Computed values

We ran PBEsol ΔSCF on r2SCAN+rVV10 geometries on a surface Ir atom (bonded to 9 Ir, and to F of the adsorbate; 1.2 Å below the adsorbate-free surface's top heavy atom; one of 3 alike) beside reacted ClF3 (split into Cl (on Ir) and 3 × F (on Ir)) on Ir(111), with a quarter layer of O in fcc hollows (2×2) (coverage 0.98 per nm²) (remark: its lab check passed, but had no case like this; other products may be lower) and found that its Ir 4f7/2 core-level binding energy relative to E$_F$ (calibrated against one experimental peak) is 60.83 eV and its Ir 4f7/2 binding energy shift relative to the substrate peak is 0.02 eV.